compound  space group  system  theory  remark  result
UFeIr2  P4/mmm, no. 123  (111) surface  r2SCAN  on (111), with the saddle 0.47 eV below the gas  r2SCAN H2O(g) dissociative chemisorption barrier 0.00 eV
Zr3GeSi  Cmmm, no. 65  (131) surface  r2SCAN  on (131), with the saddle 1.14 eV below the gas  r2SCAN H2O(g) dissociative chemisorption barrier 0.00 eV
antiperovskite Sc3InN  Pm-3m, no. 221  (100) surface  r2SCAN  on the Sc2N side of (100), with the saddle 0.65 eV below the gas  r2SCAN H2O(g) dissociative chemisorption barrier 0.00 eV
Sc4AsTe3  Cmmm  (201) surface  r2SCAN  on (201), with the saddle 0.01 eV below the gas  r2SCAN H2O(g) dissociative chemisorption barrier 0.00 eV
MgTi5Ga3  P6_3/mcm, no. 193  (10-10) surface  r2SCAN  on the Ti2Ga side of (10−10), with the saddle 0.60 eV below the gas  r2SCAN H2O(g) dissociative chemisorption barrier 0.00 eV
Nb3Ru5B2  P4/mbm  (100) surface  r2SCAN  on the Nb side of (100), with the saddle 0.85 eV below the gas  r2SCAN H2O(g) dissociative chemisorption barrier 0.00 eV
Cu2HgSnTe4  I-42m, no. 121  (102) surface  r2SCAN  on (102), O next to Sn, H to Te  r2SCAN H2O(g) dissociative chemisorption barrier 0.36 eV; Ea(H2O* dissociation, r2SCAN) 1.03 eV; transition-state energy ETS for dissociative adsorption of H2O (r²SCAN) 0.361 eV; r2SCAN energy of H2O fragments coadsorbed on neighboring sites 0.09 eV
Y4Ge3  I-43d, no. 220  (211) surface  r2SCAN  on the first side of (211), with the saddle 1.03 eV below the gas  r2SCAN H2O(g) dissociative chemisorption barrier 0.00 eV
NbRuB  Pmma, no. 51  (201) surface  r2SCAN  on (201), with the saddle 0.95 eV below the gas  r2SCAN H2O(g) dissociative chemisorption barrier 0.00 eV
TiWB  Cmcm, no. 63  (010) surface  r2SCAN  on the Ti side of (010), with the saddle 0.70 eV below the gas  r2SCAN H2O(g) dissociative chemisorption barrier 0.00 eV
TiPd5Si  P4/mmm, no. 123  (112) surface  r2SCAN  on (112), with the saddle 0.55 eV below the gas  r2SCAN H2O(g) dissociative chemisorption barrier 0.00 eV
LiNiRuSi  F-43m  (110) surface  r2SCAN  on (110), with the saddle 0.38 eV below the gas  r2SCAN H2O(g) dissociative chemisorption barrier 0.00 eV
CuAu-ordered In0.5Al0.5As  P-4m2, no. 115  (112) surface  r2SCAN  on (112), with the saddle 0.69 eV below the gas  r2SCAN H2O(g) dissociative chemisorption barrier 0.00 eV
Ni5SiB  P4/nbm  (101) surface  r2SCAN  on (101), next to Ni  r2SCAN H2O(g) dissociative chemisorption barrier 0.03 eV; Ea(H2O* dissociation, r2SCAN) 0.72 eV; transition-state energy ETS for dissociative adsorption of H2O (r²SCAN) 0.03 eV; r2SCAN energy of H2O fragments coadsorbed on neighboring sites -1.44 eV
Ta2CoSi2  C2/m, no. 12  (31-1) surface  r2SCAN  on (31−1), with the saddle 0.57 eV below the gas  r2SCAN H2O(g) dissociative chemisorption barrier 0.00 eV
ZrZn2Ga  P4/mmm, no. 123  (001) surface  r2SCAN  on the ZrGa side of (001), with the saddle 0.23 eV below the gas  r2SCAN H2O(g) dissociative chemisorption barrier 0.00 eV
Ti2P  P-62m, no. 189  (10-10) surface  r2SCAN  on (10−10), with the saddle 0.86 eV below the gas  r2SCAN H2O(g) dissociative chemisorption barrier 0.00 eV
Hf2PbC MAX phase  -  (0001) surface  r2SCAN  on the Hf side of (0001), with the saddle 0.67 eV below the gas  r2SCAN H2O(g) dissociative chemisorption barrier 0.00 eV
ZrTi7N8  Fm-3m  (100) surface  r2SCAN  on the TiN side of (100), with the saddle 0.38 eV below the gas  r2SCAN H2O(g) dissociative chemisorption barrier 0.00 eV
BaInBi  P3m1, no. 156  (11-20) surface  r2SCAN  on (11−20), with the saddle 0.02 eV below the gas  r2SCAN H2O(g) dissociative chemisorption barrier 0.00 eV
Hf4C3  C2/c, no. 15  (24-1) surface  r2SCAN  on (24−1), with the saddle 0.67 eV below the gas  r2SCAN H2O(g) dissociative chemisorption barrier 0.00 eV
ThGe2  Cmmm, no. 65  (010) surface  r2SCAN  on (010), with the saddle 0.42 eV below the gas  r2SCAN H2O(g) dissociative chemisorption barrier 0.00 eV
Zr3N2  R-3m, no. 166  (01-15) surface  r2SCAN  on (01−15), with the saddle 0.55 eV below the gas  r2SCAN H2O(g) dissociative chemisorption barrier 0.00 eV
HfZr4TiSi4  P4/m, no. 83  (121) surface  r2SCAN  on (121), with the saddle 1.21 eV below the gas  r2SCAN H2O(g) dissociative chemisorption barrier 0.00 eV
TiCo4Ga3  Im-3m, no. 229  (110) surface  r2SCAN  on the TiCo2Ga side of (110), with the saddle 0.51 eV below the gas  r2SCAN H2O(g) dissociative chemisorption barrier 0.00 eV
Zr4GeN2  Cmcm, no. 63  (130) surface  r2SCAN  on (130), with the saddle 0.72 eV below the gas  r2SCAN H2O(g) dissociative chemisorption barrier 0.00 eV
TiV8W3  P3m1  (0001) surface  r2SCAN  on the Ti side of (0001), with the saddle 0.91 eV below the gas  r2SCAN H2O(g) dissociative chemisorption barrier 0.00 eV
ScNi2Si2  I4/mmm, no. 139  (103) surface  r2SCAN  on (103), with the saddle 0.14 eV below the gas  r2SCAN H2O(g) dissociative chemisorption barrier 0.00 eV
Ag2ZnSiTe4  I-42m  (102) surface  r2SCAN  on (102), with the saddle 0.53 eV below the gas  r2SCAN H2O(g) dissociative chemisorption barrier 0.00 eV
ErCu4Au  F-43m, no. 216  (111) surface  r2SCAN  on the Er side of (111), with the saddle 0.69 eV below the gas  r2SCAN H2O(g) dissociative chemisorption barrier 0.00 eV
Ti8Ga4CN3  P-3m1, no. 164  (10-10) surface  r2SCAN  on (10−10), with the saddle 0.55 eV below the gas  r2SCAN H2O(g) dissociative chemisorption barrier 0.00 eV
C15 HfFe2  Fd-3m  (311) surface  r2SCAN  on (311), with the saddle 0.87 eV below the gas  r2SCAN H2O(g) dissociative chemisorption barrier 0.00 eV